Simulation summary

r²SCAN+rVV10 predicts that SiMe4 adsorbed on fluorinated rutile SnO2(110), with 4.7 terminal F and 4.7 bridging F per nm² (0.78 intact molecules per nm²) (remark: the gap nearly closes, so it's sensitive to the cell and method; at best metastable, as a reacted form is lower in r2SCAN+rVV10) has a minimum nonbonded H(ads)···Sn(surf) distance of 3.36 Å.